Calculated properties

PBEsol on r2SCAN+rVV10 geometries run on unsupported 6-cation-layer ZrO2 (001) slab cleaved from the centrosymmetric orthorhombic Pbcn phase, reference cell for hkl: 5.0 × 5.6 × 5.2 Å, adsorbate loading per face: 2 H2O per 28 Å² (remark: not checked against measurements) finished: energy of the crystal that it was cut from relative to the bulk monoclinic (P21/c) phase = 159.5 meV per cation
r2SCAN on r2SCAN+rVV10 geometries run on unsupported (101) nanosheet comprising 8 cationic layers of orthorhombic Pca21-Hf0.5Zr0.5O2, spontaneous polarization along c, Hf/Zr/Hf/Zr plane sequence, top and bottom surfaces each with 5 H2O added per 37 Å² (remark: not checked against measurements) finished: energy of the crystal that it was cut from relative to the bulk monoclinic (P21/c) phase = 54.6 meV per cation
r2SCAN+rVV10 run on substrate-free ultrathin HfO2 film (polar orthorhombic Pmn21 parent phase, (101) orientation, 6 cation layers), indexed on a 3.4 × 5.1 × 3.8 Å cell, 1×2 cell, with 1 × (O²⁻ added on the positive face and O²⁻ taken off on the negative face) per 52 Å² cell (remark: not checked against measurements) finished: energy of the crystal that it was cut from relative to the bulk monoclinic (P21/c) phase = 109.9 meV per cation